Computed values

r2SCAN+U gives vanadium(IV) oxide in Pmn2₁ an energy relative to competing phases of 8 meV atom⁻¹. DFT (r2SCAN) predicts that In3 N5 Y2 in R-3m has a calculated minimum direct band gap of 1.72 eV. r2SCAN+U predicts that Ba1 Cu2 O3 in P4₁2₁2 has a net magnetic moment μ of 0.00 μ_B/atom. DFT (PBEsol) gives H1 Ni3 Pd1 in Pm-3m a maximum local moment m_max of 0.42 μB, a net magnetization of 0.36 T, a Fermi-level spin polarization magnitude of 73 % and an energy of the lowest non-ferromagnetic order relative to the ferromagnetic state of 8 meV per magnetic atom. In experiments on Tl2S (R-3), the formation enthalpy is -22.7 kcal/mol (298 K). r2SCAN+rVV10 gives Tl2S in P-3m1 an E_form of -0.40 eV per atom. DFT (r2SCAN) gives Bi4 Hf3 Pd4 in P-43m an E_form of -0.47 eV per atom. r2SCAN+rVV10 gives Cu1 S3 Se1 in P2₁ a mass per unit volume of 3.95 g/cc, an energy relative to competing phases of 43 meV atom⁻¹, an atomization energy per atom of 3.30 eV per atom and an electronic density of states at the Fermi level N(E_F) of 0.30 per eV per atom. r2SCAN+rVV10 gives Cu1 In1 Te4 Zr1 in P2/m a cell volume per atom of 30.4 A^3/atom. PBEsol+DMFT at 600 K with a fixed double counting, paramagnetic gives Ca3 Fe4 Sn13 in Pm-3n (double counting: fixed, bands: pbesol, kelvin: 600) a paramagnetic DMFT band gap of 0.0 eV, a mass enhancement m*/m from DFT+DMFT of 1.44, a Sommerfeld coefficient γ per formula unit from DMFT of 47.1 mJ/(mol K²), a largest persistent on-site moment along one axis in the paramagnetic DMFT solution of 0.56 μB and a highest DMFT-calculated instantaneous local moment along the quantization axis of 1.75 μB. DFT (r2SCAN) gives Al1 Ir1 Mn6 in Amm2 a net magnetic moment μ of 0.94 μ_B/atom. r2SCAN+rVV10 gives Cs2HgS2 in Pbam a shear modulus μ of 8 GPa and a modulus of elasticity in tension of 21 GPa. DFT (r2SCAN) gives Hf1 Si2 Zn1 in P4/nmm a cell volume per atom of 15.7 A^3/atom. DFT (r2SCAN) predicts that Ge1 Y2 in Pmma has a mass per unit volume of 5.28 g/cc, an energy relative to competing phases of 36 meV atom⁻¹, an atomization energy per atom of 4.83 eV per atom and an electronic density of states at the Fermi level N(E_F) of 0.57 per eV per atom. r2SCAN+rVV10 gives Y2Cu3As4 in I4/mmm a cell volume per atom of 18.7 A^3/atom. DFT (r2SCAN) predicts that Ba3 F12 In2 in P4/mbm has a K_0 of 66 GPa. r2SCAN+rVV10 gives Cu1 Pt1 Se2 in P2₁/m an E_form of -0.30 eV per atom. DFT (r2SCAN) predicts that Li1 Mn1 Pt1 in P4/mmm has an E_form of -0.47 eV per atom. DFT (r2SCAN) gives BaZnSb2O5 in P4mm a net magnetic moment μ of 0.00 μ_B/atom. r2SCAN+U predicts that Ni2NbO5 in P2/c has a mass per unit volume of 5.68 g/cc and an energy relative to competing phases of 23 meV atom⁻¹. DFT (r2SCAN) predicts that Bi3 Ca1 Mg5 in P2/m has a mass per unit volume of 5.05 g/cc, an energy relative to competing phases of 42 meV atom⁻¹, an atomization energy per atom of 2.38 eV per atom and an electronic density of states at the Fermi level N(E_F) of 0.11 per eV per atom. r2SCAN+U predicts that Lu2 O5 Ti1 in Pnma has a mass per unit volume of 8.07 g/cc. r2SCAN+U predicts that O5 Sn1 V2 in C2/c (remark: not an altermagnet) has a degree of spin polarisation of a current flowing in the best direction of 0.00 %, a largest altermagnetic band splitting of 0.00 eV and an average altermagnetic spin splitting of 0.000 eV. DFT (r2SCAN) predicts that Cu3 Si3 Ti1 in P-1 has a mass per unit volume of 5.93 g/cc, an energy relative to competing phases of 29 meV atom⁻¹, an atomization energy per atom of 4.59 eV per atom and an electronic density of states at the Fermi level N(E_F) of 0.27 per eV per atom. DFT (r2SCAN) gives the (100) surface of ScHgAl in F-43m a surface energy γ of 1.44 J m-2.